In3Ga2AlN6 in Cm | r²SCAN | hole eff. mass (directional harmonic avg.): 0.360 mₑ
Cs2LiLuCl6 in No. 166 | mBJ | hole eff. mass (directional harmonic avg.): 2.442 mₑ
H2Sb2ZrO6 in No. 164 | GGA-PBE | hole eff. mass (directional harmonic avg.): 2.199 mₑ
SiO2 in No. 56 | GGA-PBE (remark: doubtful) | hole eff. mass (directional harmonic avg.): 2.297 mₑ
ordered Cs0.5Rb0.5Au in No. 123 | GGA-PBE | hole eff. mass (directional harmonic avg.): 0.214 mₑ | shear modulus (VRH average): 6.71 GPa | Young's modulus E in the Hill approximation: 16.78 GPa | elastic tensor component C11: 20.54 GPa | elastic tensor component C12: 6.53 GPa
AsNbO4 in No. 33, +2.4% axial strain along [001] at fixed cross-section | GGA-PBE | hole eff. mass (directional harmonic avg.): 4.000 mₑ
TiSiO4 in No. 65 | GGA-PBE | hole eff. mass (directional harmonic avg.): 1.899 mₑ | shear modulus (VRH average): 144.5 GPa | Young's modulus E in the Hill approximation: 359.9 GPa
ordered Sc1.5Al1.5YN4 in No. 8, (010)-plane biaxial strain: -2.4% | GGA-PBE | hole eff. mass (directional harmonic avg.): 0.530 mₑ | ΔE vs. the undeformed cell: 14.15 meV/atom | mean biaxial stress (tension positive): -8.551 GPa